Computed values

cubic Au (space group #225), freestanding (110) thin film (t = 0.73 nm), 5-layer slab; PBEsol on rescaled r²SCAN geometries; Fermi-level DOS per atom 0.295 states/(eV atom)
cubic NiAl (space group #221), freestanding (100) thin film (t = 1.29 nm), 9 atomic layers, Al-terminated on both sides, ordered H adlayer of 6.1 atoms/nm² on the top surface; RPBE on rescaled r²SCAN geometries; density of states at the Fermi energy per conductor atom 0.586 states/(eV atom)
cubic Al3Sc (space group #221), randomly distributed H interstitials, concentration of 2.9 per 100 lattice sites, initially placed at the site identified by a DFT search; LDA on PBEsol geometries (remark: the interstitials may not be on their most stable site); Fermi-level DOS per atom 0.34 states/(eV atom)
cubic RuAl (space group #221), freestanding (111) thin film (t = 1.12 nm), 13 atomic layers, Al-terminated on both sides, ordered Cl adlayer of 6.5 atoms/nm² on the top surface; RPBE on rescaled r²SCAN geometries; density of states at the Fermi energy per conductor atom 1.02 states/(eV atom)
hexagonal MoP (space group #187), freestanding (10-10) thin film (t = 0.84 nm), 6-atomic-layer slab, asymmetric termination, ordered Cl adsorption on the P-terminated top side at a coverage of 9.7 × 10¹⁴ atoms/cm²; PBEsol + non-self-consistent spin-orbit coupling on rescaled r²SCAN geometries; density of states at the Fermi energy per conductor atom 0.688 states/(eV atom)
cubic Rh (space group #225), freestanding [100]-oriented nanowire, 0.43 nm in diameter,, 4 atoms in one repeat length; PBEsol on rescaled r²SCAN geometries; Fermi-level DOS per atom 3.62 states/(eV atom)
hexagonal TaN (space group #187), randomly distributed substitutional Al on Ta sites, defect-to-lattice-site ratio 11.8:100, corresponding to 24% of the tantalum positions; LDA on PBEsol geometries; Fermi-level DOS per atom 0.29 states/(eV atom)
cubic Ir (space group #225), freestanding (100) thin film (t = 1.16 nm), 6-layer slab; PBEsol + non-self-consistent spin-orbit coupling on rescaled r²SCAN geometries; Fermi-level DOS per atom 0.978 states/(eV atom)